Computed values

With HISS, we obtain for an Au-for-Hf substitution in monoclinic HfO2 (net spin 0 μB at charge -1 and 1 μB at charge -2) (remark: such values missed their lab check) a FWHM at 0 K of the luminescence from electron capture by a centre of charge -1 of 0.64 eV. With HISS, we obtain for an O self-interstitial in α-Al2O3 (net spin 1 μB at charge +1 and 0 μB at charge 0) (remark: such values missed their lab check) a FWHM at 0 K of the luminescence from electron capture by a centre of charge +1 of 0.51 eV. With DD-r²SCAN, we obtain for an As-for-O substitution in beta-Ga2O3 (on the O site with 4 Ga neighbours at a mean 2.01 Å, net spin 0 μB at charge +3 and 1 μB at charge +2, in a metastable form at charge +2) (remark: it has rearranged away from the named sites; one charge is never the lowest (negative U); the host also self-traps holes; such values missed their lab check) a FWHM at 0 K of the luminescence from hole capture by a centre of charge +2 of 0.63 eV. Calculations on substitutional Hg in C in Fd-3m, no. 227 (net spin 1 μB at charge -1 and 0 μB at charge -2) with r2SCAN (remark: such values missed their lab check) yield a FWHM at 0 K of the luminescence from electron capture by a centre of charge -1 of 0.14 eV. Calculations on a Hf-for-Si substitution in beta-Si3N4 (net spin 0 μB at charge 0 and 1 μB at charge -1) with HSE06 (remark: such values missed their lab check) yield a FWHM at 0 K of the luminescence from hole capture by a centre of charge -1 of 0.58 eV. Calculations on Cd on Al's site in wurtzite AlN in P63mc (net spin 2 μB at charge +1 and 1 μB at charge 0) with DD-r²SCAN (remark: such values missed their lab check) yield a FWHM at 0 K of the luminescence from electron capture by a centre of charge +1 of 0.46 eV. Calculations on interstitial Au in 4H-SiC in P63mc (net spin 1 μB at charge +2 and 0 μB at charge +1, in a metastable form at charge +1) with HSE06 (remark: such values missed their lab check) yield a FWHM at 0 K of the luminescence from electron capture by a centre of charge +2 of 0.32 eV. Calculations on substitutional Be in Si (net spin 0 μB at charge 0 and 1 μB at charge -1) with HISS (remark: the spin is unsure; a lower electronic state was found; such values missed their lab check) yield a FWHM at 0 K of the luminescence from electron capture by a centre of charge 0 of 0.20 eV. With HISS, we obtain for Zn at an interstitial site in Ge (net spin 1 μB at charge +1 and 0 μB at charge 0) (remark: such values missed their lab check) a FWHM at 0 K of the luminescence from electron capture by a centre of charge +1 of 0.04 eV and a FWHM at 0 K of the luminescence from hole capture by a centre of charge 0 of 0.04 eV. With r2SCAN, we obtain for a Cr-for-Si substitution in alpha-quartz SiO2 (net spin 2 μB at charge 0 and 3 μB at charge -1) (remark: such values missed their lab check) a FWHM at 0 K of the luminescence from electron capture by a centre of charge 0 of 0.61 eV and a FWHM at 0 K of the luminescence from hole capture by a centre of charge -1 of 0.62 eV. With HISS, we obtain for N on Si's site in zinc-blende SiGe in F-43m (an ordered alloy, net spin 0 μB at charge +1 and 1 μB at charge 0) (remark: such values missed their lab check) a FWHM at 0 K of the luminescence from electron capture by a centre of charge +1 of 0.08 eV and a FWHM at 0 K of the luminescence from hole capture by a centre of charge 0 of 0.08 eV. Calculations on Pt at an interstitial site in GaN (gallium nitride) (net spin 0 μB at charge +2 and 1 μB at charge +1) with HSE06 (remark: such values missed their lab check) yield a FWHM at 0 K of the luminescence from electron capture by a centre of charge +2 of 0.29 eV. Calculations on a Co-for-Zr substitution in monoclinic ZrO2 (net spin 4 μB at charge -1 and 3 μB at charge -2) with r2SCAN (remark: the host also self-traps holes; such values missed their lab check) yield a FWHM at 0 K of the luminescence from hole capture by a centre of charge -2 of 0.48 eV. Calculations on a Pt-for-Ga substitution in InGaZnO4 (indium gallium zinc oxide) in P2/m, no. 10 (with its cations ordered, net spin 1 μB at charge 0 and 0 μB at charge -1) with HSE06 (remark: such values missed their lab check) yield a FWHM at 0 K of the luminescence from hole capture by a centre of charge -1 of 0.46 eV.